According to PBE, Al2AsSb (space group P3m1) (uniaxial [0001] strain of +1%) has a strain-induced change in total energy of 0.936 meV per atom and a longitudinal stress in uniaxial tension (+) or compression (−) of 1.119 GPa.

At the r2SCAN level, NaBaNbBiO6 (space group F-43m) (at 8 GPa) shows an average volume per atom of 13.9 Å^3/atom.

At the rVV10 level, hafnium titanium nitride (Hf3TiN4) (space group R-3m) (remark: doubtful: it includes the strain energy of another functional's geometry) shows an E_f of -1.76 eV per atom.

At the HSE06 level, a two-dimensional (2D) nanosheet of indium oxide chloride shows an ionization energy of 8.70 eV.